DFT results

At the r2SCAN molecular dynamics level, the recoil ejection of F from the surface of rearranged form of amorphous Al2O3 with F (kick along the outward normal to the F atom, which has 1 F-Al bond to the surface and is outermost, 1.11 nm² cell at 0 K, one trajectory after a recoil of 8.471 eV) (remark: a learned potential made the glass) shows a force pulling the F atom back toward the surface at 6 fs of 4.13 eV/Å, a force pulling the F atom back toward the surface at 12.91 fs of 3.52 eV/Å, a force pulling the F atom back toward the surface at 19.71 fs of 2.88 eV/Å, a force pulling the F atom back toward the surface at 29.48 fs of 1.78 eV/Å, a force pulling the F atom back toward the surface at 41.2 fs of 1.03 eV/Å and a force pulling the F atom back toward the surface at 54.76 fs of 0.55 eV/Å.